DFT-PBEsol gives a (100) TiO2/SnO2 SL (anatase) (1 and 1 cation planes in turn, stress-free, space group Pmma, the ideal anatase cell's axes) (remark: the same calculation in PBEsol on the r2SCAN+rVV10 structure missed its lab check) an optical dielectric constant ε_opt (E ∥ a) of 5.61, a high-frequency dielectric constant along b of 5.13 and an optical permittivity ε∞ along c of 5.10.
PBEsol on r²SCAN+rVV10 geometries predicts that Hf-substituted perovskite BaTiO3 (7 Hf on Ti sites per 8 formula units) (one quasi-random cell, stress-free, space group Pm-3m, pseudocubic axes a ≤ b ≤ c) (remark: this method missed its lab check) has an optical dielectric constant ε_opt (E ∥ a) of 4.92, a high-frequency dielectric constant along b of 4.92 and an optical permittivity ε∞ along c of 4.92.